[SCAN+rVV10] wurtzite InAs (P63mc), Cu substituting for In, 1 in 18 (remark: doubtful: it includes the strain energy of another functional's geometry): substitutional energy = 1.71 eV
[v2-sregTM] Yb5Sn3 (I4/mcm): density of electronic states g(E) within roughly 0.4 eV on either side of the Fermi level = 0.610 states/eV per atom
[HISS] monoclinic V2Pd5 (C2/c, monoclinic), (1 1 0) surface, 8.7 Å film (remark: doubtful: it includes the strain energy of another functional's geometry): specific surface energy = 1.42 J/m²
[HISS+SOC] CsHO (Pnma): calculated bandgap energy = 6.05 eV